Computed values

r2SCAN+rVV10 run on Ruddlesden-Popper Ba5Hf4O13, stress-free, space group I4/mmm (remark: not checked against measurements) finished: effective coordination number of Hf = 6, largest displacement of Hf from its ideal site = 0.03 Å, largest displacement of O from its ideal site = 0.03 Å
r2SCAN+rVV10 run on monoclinic (P21/c) HfO2 with Se on 3.12% of the anion sites, stress-free, Hf32O62Se2 cell finished: effective coordination number of Hf = 6.6, mean bond length of Hf = 2.137 Å, effective coordination number of O = 3.4, mean bond length of O = 2.135 Å, effective coordination number of Se = 3.4, mean bond length of Se = 2.562 Å